Crystal  Space group  Case  Theory  Em [eV]
diamond cubic Si  Fd-3m  diffusion of the C_Si-Vac_Si complex, path: the lowest for long-range travel, charge -1  r²SCAN  2.72